r²SCAN predicts that a-Fe60Co20Si6B14 (at.%) (remark: a learned potential made the glass) has a specific heat capacity in the harmonic approximation at 100 K of 0.236 J/(g K), a specific heat capacity in the harmonic approximation at 150 K of 0.334 J/(g K), a specific heat capacity in the harmonic approximation at 200 K of 0.391 J/(g K), a specific heat capacity in the harmonic approximation at 250 K of 0.426 J/(g K), a specific heat capacity in the harmonic approximation at 300 K of 0.449 J/(g K) and a specific heat capacity in the harmonic approximation at 400 K of 0.475 J/(g K).
r²SCAN+rVV10 gives melt-quenched amorphous (ZrO2)0.67(TiO2)0.33 (remark: a learned potential made the glass) a specific heat capacity in the harmonic approximation at 500 K of 0.610 J/(g K) and a specific heat capacity in the harmonic approximation at 600 K of 0.631 J/(g K).
r²SCAN+rVV10 gives melt-quenched amorphous Si56H34C10 (mass density 2.097 g cm⁻³) (remark: a learned potential made the glass; the alloy has partly unmixed) a specific heat capacity in the harmonic approximation at 500 K of 1.06 J/(g K) and a specific heat capacity in the harmonic approximation at 600 K of 1.12 J/(g K).
r²SCAN+rVV10 gives melt-quenched amorphous (SiO2)0.857(Y2O3)0.143 (remark: a learned potential made the glass) a specific heat capacity in the harmonic approximation at 500 K of 0.792 J/(g K) and a specific heat capacity in the harmonic approximation at 600 K of 0.838 J/(g K).
r²SCAN+rVV10 gives melt-quenched amorphous (HfO2)0.61(TiO2)0.39 (remark: a learned potential made the glass) a specific heat capacity in the harmonic approximation at 100 K of 0.136 J/(g K), a specific heat capacity in the harmonic approximation at 150 K of 0.211 J/(g K), a specific heat capacity in the harmonic approximation at 200 K of 0.270 J/(g K), a specific heat capacity in the harmonic approximation at 250 K of 0.315 J/(g K), a specific heat capacity in the harmonic approximation at 300 K of 0.348 J/(g K) and a specific heat capacity in the harmonic approximation at 400 K of 0.391 J/(g K).
r²SCAN+rVV10 gives melt-quenched amorphous (In2O3)0.524(ZnO)0.29(Ga2O3)0.089(SiO2)0.097 (remark: a learned potential made the glass) a specific heat capacity in the harmonic approximation at 100 K of 0.180 J/(g K), a specific heat capacity in the harmonic approximation at 150 K of 0.261 J/(g K), a specific heat capacity in the harmonic approximation at 200 K of 0.322 J/(g K), a specific heat capacity in the harmonic approximation at 250 K of 0.367 J/(g K), a specific heat capacity in the harmonic approximation at 300 K of 0.399 J/(g K) and a specific heat capacity in the harmonic approximation at 400 K of 0.440 J/(g K).
r²SCAN+rVV10 gives melt-quenched amorphous (ZrO2)0.56(BaO)0.44 (remark: a learned potential made the glass) a specific heat capacity in the harmonic approximation at 100 K of 0.185 J/(g K), a specific heat capacity in the harmonic approximation at 150 K of 0.260 J/(g K), a specific heat capacity in the harmonic approximation at 200 K of 0.315 J/(g K), a specific heat capacity in the harmonic approximation at 250 K of 0.353 J/(g K), a specific heat capacity in the harmonic approximation at 300 K of 0.380 J/(g K) and a specific heat capacity in the harmonic approximation at 400 K of 0.412 J/(g K).
r²SCAN+rVV10 gives melt-quenched amorphous Si74H26 (mass density 1.986 g cm⁻³) (remark: a learned potential made the glass) a specific heat capacity in the harmonic approximation at 100 K of 0.318 J/(g K), a specific heat capacity in the harmonic approximation at 150 K of 0.495 J/(g K), a specific heat capacity in the harmonic approximation at 200 K of 0.638 J/(g K), a specific heat capacity in the harmonic approximation at 250 K of 0.744 J/(g K), a specific heat capacity in the harmonic approximation at 300 K of 0.820 J/(g K) and a specific heat capacity in the harmonic approximation at 400 K of 0.918 J/(g K).
r²SCAN+rVV10 predicts that amorphous C84H16 at 2.665 g/cm³ (remark: a learned potential made the glass; the glass is under strong stress) has a specific heat capacity in the harmonic approximation at 100 K of 0.0904 J/(g K), a specific heat capacity in the harmonic approximation at 150 K of 0.223 J/(g K), a specific heat capacity in the harmonic approximation at 200 K of 0.385 J/(g K), a specific heat capacity in the harmonic approximation at 250 K of 0.560 J/(g K), a specific heat capacity in the harmonic approximation at 300 K of 0.736 J/(g K) and a specific heat capacity in the harmonic approximation at 400 K of 1.06 J/(g K).
r²SCAN gives a-Ta75P25 (at.%) (remark: a learned potential made the glass) a specific heat capacity in the harmonic approximation at 500 K of 0.169 J/(g K) and a specific heat capacity in the harmonic approximation at 600 K of 0.170 J/(g K).
r²SCAN+rVV10 gives amorphous Al32Ta7Te61 oxide (remark: a learned potential made the glass) a specific heat capacity in the harmonic approximation at 500 K of 0.489 J/(g K) and a specific heat capacity in the harmonic approximation at 600 K of 0.507 J/(g K).
r²SCAN+rVV10 predicts that melt-quenched amorphous (Al2O3)0.6(La2O3)0.34(Ta2O5)0.06 (remark: a learned potential made the glass) has a specific heat capacity in the harmonic approximation at 100 K of 0.184 J/(g K), a specific heat capacity in the harmonic approximation at 150 K of 0.278 J/(g K), a specific heat capacity in the harmonic approximation at 200 K of 0.354 J/(g K), a specific heat capacity in the harmonic approximation at 250 K of 0.414 J/(g K), a specific heat capacity in the harmonic approximation at 300 K of 0.460 J/(g K) and a specific heat capacity in the harmonic approximation at 400 K of 0.522 J/(g K).
r²SCAN predicts that amorphous Ni52W36N12 (remark: a learned potential made the glass) has a specific heat capacity in the harmonic approximation at 100 K of 0.141 J/(g K), a specific heat capacity in the harmonic approximation at 150 K of 0.182 J/(g K), a specific heat capacity in the harmonic approximation at 200 K of 0.204 J/(g K), a specific heat capacity in the harmonic approximation at 250 K of 0.218 J/(g K), a specific heat capacity in the harmonic approximation at 300 K of 0.227 J/(g K) and a specific heat capacity in the harmonic approximation at 400 K of 0.237 J/(g K).
r²SCAN predicts that a-Fe69Hf17B14 (at.%) (remark: a learned potential made the glass) has a specific heat capacity in the harmonic approximation at 100 K of 0.181 J/(g K), a specific heat capacity in the harmonic approximation at 150 K of 0.244 J/(g K), a specific heat capacity in the harmonic approximation at 200 K of 0.280 J/(g K), a specific heat capacity in the harmonic approximation at 250 K of 0.302 J/(g K), a specific heat capacity in the harmonic approximation at 300 K of 0.315 J/(g K) and a specific heat capacity in the harmonic approximation at 400 K of 0.331 J/(g K).
r²SCAN+rVV10 gives amorphous Hf59Ti29Y12 oxide (remark: a learned potential made the glass) a specific heat capacity in the harmonic approximation at 500 K of 0.405 J/(g K) and a specific heat capacity in the harmonic approximation at 600 K of 0.419 J/(g K).
r²SCAN+rVV10 predicts that glassy ZrO2–Y2O3 (93.6 mol% ZrO2, 6.4 mol% Y2O3) (remark: a learned potential made the glass) has a specific heat capacity in the harmonic approximation at 500 K of 0.540 J/(g K) and a specific heat capacity in the harmonic approximation at 600 K of 0.557 J/(g K).